Simulation summary

According to PBEsol, V4NbB4 (I4/m) has a volume of 10.9 Å³ per atom.